First-principles data

orthorhombic lithium beryllium silicate (C2221, no. 20) (-1.5% biaxial strain in the (001) plane) was studied in PBEsol, where its average electron effective mass equals 0.57 m_0.
Within vdW-DF, orthorhombic barium nickel tetrafluoride (Cmc21, no. 36) (+1.5% uniaxial strain along [100], other dimensions held) (remark: doubtful) is found to have an average electron effective mass of 1.85 m_0.
Within PBEsol+U, MgCdSe2 (R3m) (at 4.5 GPa) is found to have an average electron effective mass of 0.13 m_0.
Within LDA, monoclinic AgH4SbO4 (P2/m, no. 10) (on the lattice of AgH4AsO4) is found to have an average electron effective mass of 0.45 m_0.